{"compound": "reaction Co(iPr-dad)2(g) + 2 SiH3CH3(g) → CoSi2(s) + 8/3 CH3CCH(g) + 2 CH3CN(g) + 2 C2H4(g) + 2 HCN(g) + 26/3 H2(g)", "system": "iPr-dad: 1,4-diisopropyl-1,4-diazabutadiene", "method": "r2SCAN+rVV10//rev-vdW-DF2", "remark": "this method missed its lab check, putting depositions too far uphill", "reaction energy from total electronic energies [eV]": 14.23, "ΔrG at 200 °C, pi = 1 bar for every gas [eV]": 2.37, "ΔrG at 300 °C, pi = 1 bar for every gas [eV]": 0.31, "ΔrG at 400 °C, pi = 1 bar for every gas [eV]": -1.77}
{"compound": "net reaction MoF6(gas) + 3 HCOOH(gas) → Mo(solid) + 3 CO2(gas) + 6 HF(gas)", "method": "rev-vdW-DF2", "remark": "this method missed its lab check, putting depositions too far uphill", "reaction energy from total electronic energies [eV]": 1.48, "ΔrG at 200 °C, pi = 1 bar for every gas [eV]": -1.86, "ΔrG at 300 °C, pi = 1 bar for every gas [eV]": -2.51, "ΔrG at 400 °C, pi = 1 bar for every gas [eV]": -3.17}